In the lab, V2O5 (Pmmn) shows an electronic permittivity of 4. At the DFT-r2SCAN level, V2O5 (space group P4/n, tetragonal) shows an electronic dielectric constant of 5.37, a lowest optic-mode frequency ω_opt,min of 96 cm^-1, a highest phonon frequency at Γ with the non-analytical term correction of 1069 cm^-1, a maximum principal refractive index n_max of 2.48 and a largest principal Born effective charge of V of 8.08 e. At the DFT-r2SCAN level, Suzuki phase Li6MgBr8 shows an electronic dielectric constant of 3.18, a lowest optical phonon frequency ω_opt(Γ) of 68 cm^-1 and a highest phonon frequency at Γ with the non-analytical term correction of 356 cm^-1. At the DFT-r2SCAN level, CaSnSe2 (space group R-3m, rhombohedral) shows an electronic dielectric constant of 8.70, a lowest optical phonon frequency ω_opt(Γ) of 48 cm^-1, a highest phonon frequency at Γ with the non-analytical term correction of 243 cm^-1 and a mean wavenumber of the polar vibrational modes of 53 cm^-1. At the DFT-r2SCAN level, MgClF (space group P4/nmm, tetragonal) shows an electronic dielectric constant of 2.69, a lowest optical phonon frequency ω_opt(Γ) of 60 cm^-1, a highest phonon frequency at Γ with the non-analytical term correction of 528 cm^-1 and a mean wavenumber of the polar vibrational modes of 69 cm^-1. At the DFT-r2SCAN level, Na3PO4 (space group Cmcm, orthorhombic) shows an electronic dielectric constant of 2.14. According to DFT-r2SCAN, LiBe2F5 (space group C2221) has an electronic dielectric constant of 1.77. According to DFT-r2SCAN, Li2BeF4 (space group Cmcm, orthorhombic) has an electronic dielectric constant of 1.62. According to DFT-r2SCAN, Na3H(OH)2 (space group C2, monoclinic) has an electronic dielectric constant of 2.43, a lowest optical phonon frequency ω_opt(Γ) of 123 cm^-1, a highest phonon frequency at Γ with the non-analytical term correction of 3686 cm^-1 and a mean wavenumber of the polar vibrational modes of 213 cm^-1. At the DFT-r2SCAN level, Sb2Se2S (space group R-3m, rhombohedral) shows an electronic dielectric constant of 17.55, a lowest optical phonon frequency ω_opt(Γ) of 45 cm^-1, a highest phonon frequency at Γ with the non-analytical term correction of 244 cm^-1 and a mean wavenumber of the polar vibrational modes of 70 cm^-1. According to DFT-HSE06, BiGaO3 (space group Cmcm, orthorhombic) has an electronic dielectric constant of 5.53, a lowest optical phonon frequency ω_opt(Γ) of -183 cm^-1 and a highest phonon frequency at Γ with the non-analytical term correction of 713 cm^-1. At the DFT-r2SCAN level, ThO(CO3) (space group Pmm2) shows an electronic dielectric constant of 3.01. According to DFT-r2SCAN, Ra2SrCl6 (space group P-62m, hexagonal) has an electronic dielectric constant of 3.10.